formula & case & functional & remark & energy of mixing from Bi2Se3 and Sb2Se3 as such sheets [meV/atom] \\
\hline
BiSb5Se9 & 2D sheet & PBEsol & doubtful: the cell and its end members may not have kept one structure & -0.235 \\